Formula & Space group & Case & Method & Remark & Result \\
\hline
Ta2VSe2S4 & R3m & - & r2SCAN with spin–orbit coupling & - & MAE/V -5.12 MJ/m³; magnetocrystalline anisotropy energy -5.7 meV per magnetic atom \\
Mg3CoNi2 & Fd-3m & - & r2SCAN & - & Ni magnetic moment 0.42 Bohr magnetons \\
Y$_2$S$_3$ & Pnma, No. 62 & holes & HSE06 with spin–orbit coupling & - & Seebeck coefficient at 300 K and a carrier concentration of 1e+21 cm⁻³ 30 μV K⁻¹ \\
AgAlGe$_2$O$_6$ & C2/c, No. 15 & Ga on the Ge site & r2SCAN with HSE06 band edges & further charges may be stable & classical electron capture barrier ΔE$_b$ (initial charge 0) 0.19 eV \\